IrPdSi2 [P21/m], (110) surface, 8.8 Å thin film
functional: HSE06
remark: doubtful: it includes the strain energy of another functional's geometry
γ_surf: 2.0 J m⁻²

CaZrV2O8 [I-4m2]
functional: BEEF-vdW
formation energy from the elements: -2.9 eV atom⁻¹

Ge2Si5C [Cm], B_Si (site 4 of 5), 1 out of 30
functional: BEEF-vdW
remark: doubtful: it includes the strain energy of another functional's geometry
energy of substitution: 1.6 eV

LuMn4Al8 [C2/m], Sn_Al (14-fold site), 1 out of 16
functional: r2SCAN
density of states within about 0.4 eV of the Fermi energy: 0.555 states/eV per atom